Formula & Space group & Case & Functional & Remark & Result \\
\hline
MgZn2SeTe2 & P3m1 & - & PET-OMat-S+D3(BJ) (machine-learned potential) & - & minimum optical phonon frequency ω_min at the Γ point (imaginary modes negative) 31.93 cm⁻¹ \\
InCdGaF6 & P312 & +2.4% biaxial strain in the (0001) plane & r2SCAN meta-GGA & - & minimum optical phonon frequency ω_min at the Γ point (imaginary modes negative) 52.06 cm⁻¹; mean high-frequency relative permittivity 2.676; directionally averaged long-wavelength refractive index 1.636; birefringence (ne − no) -0.012 \\
MgCd2S3 & Cmc21 & - & r2SCAN meta-GGA & - & minimum optical phonon frequency ω_min at the Γ point (imaginary modes negative) 48.78 cm⁻¹; mean high-frequency relative permittivity 4.746; directionally averaged long-wavelength refractive index 2.179 \\
CoNiCuSn2 & P3m1 & +1% (11-20) biaxial strain & r2SCAN meta-GGA & - & minimum optical phonon frequency ω_min at the Γ point (imaginary modes negative) 104.0 cm⁻¹ \\
InBiTe2 & R3m & - & r2SCAN meta-GGA & - & minimum optical phonon frequency ω_min at the Γ point (imaginary modes negative) 47.86 cm⁻¹; average κL at 300 K 0.712 W m-1 K-1; lattice thermal conductivity perpendicular to the c axis at 300 K 0.904 W m-1 K-1; orientation-averaged phonon thermal conductivity at 300 K for isotopically pure material 0.713 W m-1 K-1 \\
Mg2LuNbO6 & R3 & - & r2SCAN meta-GGA & - & minimum optical phonon frequency ω_min at the Γ point (imaginary modes negative) 155.7 cm⁻¹; mean high-frequency relative permittivity 4.095; directionally averaged long-wavelength refractive index 2.024; birefringence (ne − no) -0.037 \\
chalcopyrite AgAlS2 & I-42d & -1.2% biaxial strain in the (001) plane & DFT (PBEsol) & - & minimum optical phonon frequency ω_min at the Γ point (imaginary modes negative) 33.88 cm⁻¹; average κL at 300 K 1.293 W m-1 K-1; lattice thermal conductivity perpendicular to the c axis at 300 K 1.315 W m-1 K-1; phonon thermal conductivity along the c-axis at 300 K 1.249 W m-1 K-1; orientation-averaged phonon thermal conductivity at 300 K for isotopically pure material 1.299 W m-1 K-1 \\
Cu2HgGeS2Te2 & C2 & - & DFT (PBEsol) & - & minimum optical phonon frequency ω_min at the Γ point (imaginary modes negative) 39.54 cm⁻¹ \\
Mg2NiCu3 & R-3m & - & DFT (PBEsol) & - & minimum optical phonon frequency ω_min at the Γ point (imaginary modes negative) 104.8 cm⁻¹ \\
Y3OsZn2 & P4/mmm & - & optB88-vdW & - & minimum optical phonon frequency ω_min at the Γ point (imaginary modes negative) 72.70 cm⁻¹ \\
SnMoS3Te & P3m1 & at p = 4 GPa & r²SCAN+D3(BJ) & - & minimum optical phonon frequency ω_min at the Γ point (imaginary modes negative) 23.06 cm⁻¹ \\
In3Al2P4As & R3m & - & DFT (PBEsol) & - & minimum optical phonon frequency ω_min at the Γ point (imaginary modes negative) 40.81 cm⁻¹; average κL at 300 K 24.61 W m-1 K-1; lattice thermal conductivity perpendicular to the c axis at 300 K 29.29 W m-1 K-1; phonon thermal conductivity along the c-axis at 300 K 15.24 W m-1 K-1; orientation-averaged phonon thermal conductivity at 300 K for isotopically pure material 24.67 W m-1 K-1 \\
TlBiSTe & R3m & - & HSE06 hybrid DFT & - & minimum optical phonon frequency ω_min at the Γ point (imaginary modes negative) 38.47 cm⁻¹ \\
MgZn4Al2 & C2/m & - & PET-OMAD-S (machine-learned potential) & - & minimum optical phonon frequency ω_min at the Γ point (imaginary modes negative) 78.29 cm⁻¹ \\
Nb4C2SnS & P-6m2 & - & PET-OMat-S (machine-learned potential) & - & minimum optical phonon frequency ω_min at the Γ point (imaginary modes negative) 81.24 cm⁻¹ \\
Zr2N2Te & P63/mmc & +2% (0001) biaxial strain & r2SCAN meta-GGA & - & minimum optical phonon frequency ω_min at the Γ point (imaginary modes negative) 68.02 cm⁻¹ \\
La2InSn & P4/mmm & on the lattice of La2InGa & DFT (PBEsol) & - & minimum optical phonon frequency ω_min at the Γ point (imaginary modes negative) 71.81 cm⁻¹ \\
Cd4HgS3Te2 & R3m & applied [11-20]–[1-100] shear of +2.25% & Stillinger-Weber (force field) & - & minimum optical phonon frequency ω_min at the Γ point (imaginary modes negative) 35.11 cm⁻¹ \\
Al2PSbO8 & Cmmm & - & r2SCAN meta-GGA & - & minimum optical phonon frequency ω_min at the Γ point (imaginary modes negative) 180.2 cm⁻¹; mean high-frequency relative permittivity 3.530; directionally averaged long-wavelength refractive index 1.879 \\
Sc2GeSe & R-3m & applied [0001]–[1-100] shear of +3.38% & DFT (PBEsol) & - & minimum optical phonon frequency ω_min at the Γ point (imaginary modes negative) 146.6 cm⁻¹ \\
In4NP2As & P3m1 & same cell size and shape as In4NP2Sb & r2SCAN meta-GGA & - & minimum optical phonon frequency ω_min at the Γ point (imaginary modes negative) 41.94 cm⁻¹ \\
BeZn3Se4 & Pm & - & DFT (PBEsol) & - & minimum optical phonon frequency ω_min at the Γ point (imaginary modes negative) 54.16 cm⁻¹; mean high-frequency relative permittivity 6.925; directionally averaged long-wavelength refractive index 2.632 \\
rutile (TiO2) & - & - & r2SCAN meta-GGA & doubtful: two programs disagree under PBEsol & minimum optical phonon frequency ω_min at the Γ point (imaginary modes negative) 76.94 cm⁻¹ \\
CaGaAlSe2S2 & P21 & +0.8% (010) biaxial strain & r2SCAN meta-GGA & - & minimum optical phonon frequency ω_min at the Γ point (imaginary modes negative) 36.19 cm⁻¹; mean high-frequency relative permittivity 4.982; directionally averaged long-wavelength refractive index 2.232 \\